First-principles data

surface-hydroxylated m-HfO2(001) (7.6 OH_br/nm²), surface O atom (bonded to 2 Hf, and to Hf of the adsorbate; 0.8 Å below the adsorbate-free surface's top heavy atom; one of 2 alike) beside the adsorbed product of the step O-HfCl3* + H2O → O-HfCl2(OH)* + HCl (earlier: HfCl4 binds at O-H and loses Cl as HCl), areal coverage of 0.95 per square nanometer by PBEsol ΔSCF on r²SCAN+rVV10 geometries (remark: its lab check passed, but had no case like this; the product may have lower forms) → O 1s core ionization energy (relative to the vacuum level of the surface with no adsorbate, calibrated using one experimental peak) 535.20 eV, ΔEB(O 1s) relative to the substrate line -0.20 eV